First-principles data

When Ti3C (Cmmm) is calculated with DFT (r2SCAN) (remark: without LO-TO splitting), the ω_max(Γ) is 689 cm^-1.

We ran DFT (PBEsol) on WHf₂N₃ (I4/mmm) (remark: without LO-TO splitting) and found that its ω_max(Γ) is 619 cm^-1.

When CdBe₃S₂Se₂ (R3m) (lattice parameters set to Be₃ZnS₂Se₂ values) is calculated with DFT (PBEsol) (remark: without LO-TO splitting), the ω_max(Γ) is 659 cm^-1.

When CdPb₃S₂Se₂ (R3m) (under uniaxial strain of -4.5% in the [11-20] direction) is calculated with DFT (PBEsol) (remark: without LO-TO splitting), the ω_max(Γ) is 237 cm^-1.

When ZrBi₂O₅ (Cmc2₁) (lattice parameters set to Bi₂TiO₅ values) is calculated with DFT (r2SCAN) (remark: without LO-TO splitting), the ω_max(Γ) is 789 cm^-1.

When PbCd₃Se₄ (Pmmm) is calculated with hybrid DFT (HSE06) (remark: without LO-TO splitting), the ω_max(Γ) is 165 cm^-1.

When Pt₃Se₄Te₂ (P-3m1) is calculated with rVV10 (remark: without LO-TO splitting), the ω_max(Γ) is 199 cm^-1.

We ran DFT (PBEsol) on Mg3ZnS4 (R-3m) (remark: without LO-TO splitting) and found that its ω_max(Γ) is 388 cm^-1.

We ran rev-vdW-DF2 on PbF4 (I4/mmm) (+1.5% biaxial strain in the (001) plane) (remark: without LO-TO splitting) and found that its ω_max(Γ) is 570 cm^-1.

We ran vdW-DF on Zn₂IrTi (F-43m) (remark: without LO-TO splitting) and found that its ω_max(Γ) is 241 cm^-1.

When TlCdFBr2 (P21/m) (+1% biaxial strain in the (001) plane, other dimensions held) is calculated with r2SCAN+rVV10 (remark: without LO-TO splitting), the ω_max(Γ) is 329 cm^-1.

We ran PET-OMAD-S+D3(BJ) (machine-learned potential) on Hg2Zn3SeTe4 (R3m) (remark: without LO-TO splitting) and found that its ω_max(Γ) is 202 cm^-1.

We ran DFT (PBEsol) on CuAg (Pm-3m) (remark: without LO-TO splitting) and found that its ω_max(Γ) is 200 cm^-1.

When Lu2SiO5 (C2/c) is calculated with DFT (r2SCAN) (remark: without LO-TO splitting), the ω_max(Γ) is 809 cm^-1.

We ran PET-MAD-S 1.6 (machine-learned potential) on PtHfGe (P6₃mc) (remark: without LO-TO splitting) and found that its ω_max(Γ) is 215 cm^-1.

We ran rVV10 on AlIn₃S₆ (Cm) (at a pressure of 4 GPa) (remark: without LO-TO splitting) and found that its ω_max(Γ) is 522 cm^-1.

We ran DFT (PBEsol) on ZrInNaF₆ (P312) (remark: without LO-TO splitting) and found that its ω_max(Γ) is 557 cm^-1.

We ran r2SCAN+D3(BJ) on AlScBi₂O₆ (R3) (remark: without LO-TO splitting) and found that its ω_max(Γ) is 723 cm^-1.

When VLi₅O₅ (C2/m) is calculated with PET-OMAD-S+D3(BJ) (machine-learned potential) (remark: without LO-TO splitting), the ω_max(Γ) is 704 cm^-1.

When MoW₂Ta (Pm) is calculated with EAM (force field) (remark: without LO-TO splitting), the ω_max(Γ) is 238 cm^-1.

When SrCa3S4 (P4/mmm) (+1.5% uniaxial strain along [110], other dimensions held) is calculated with PET-OMat-S (machine-learned potential) (remark: without LO-TO splitting), the ω_max(Γ) is 280 cm^-1.

When Ti₃Zr₃SiAs₂ (P-62m) is calculated with DFT (PBEsol) (remark: without LO-TO splitting), the ω_max(Γ) is 454 cm^-1.

When Al₄GaP₄As (R3m) is calculated with DFT (PBEsol) (remark: without LO-TO splitting), the ω_max(Γ) is 455 cm^-1.

We ran PET-MAD-S 1.6 (machine-learned potential) on Zn₄ScCa (Pmmm) (+2% (001) biaxial strain) (remark: without LO-TO splitting) and found that its ω_max(Γ) is 218 cm^-1.